DFT results

In₄AlGaP₄As₂ (C222, No. 21)
functional: LDA
average volume per atom: 23.9 Å³/atom

L11 PtCu
functional: PET-OMAD-S (machine-learned potential)
average volume per atom: 13.4 Å³/atom

PdPt₇Ge₄Si₄ (Cm, No. 8)
functional: LDA
average volume per atom: 15.2 Å³/atom

Hf₂TiSnO₈ (Cm, No. 8)
functional: MACE-MPA-0 (machine-learned potential)
average volume per atom: 13.6 Å³/atom

HfSnS4 (P21)
functional: PET-OMAD-S (machine-learned potential)
average volume per atom: 21.1 Å³/atom

CuPt-ordered InAs₀.₅Sb₀.₅
functional: PET-OMAD-S (machine-learned potential)
average volume per atom: 31.4 Å³/atom

Sr₂ZrTiO₆ (Fm-3m, No. 225)
functional: r2SCAN
average volume per atom: 13.0 Å³/atom

Zr₄CN₃ (Pm-3m, No. 221)
functional: PBE
average volume per atom: 12.4 Å³/atom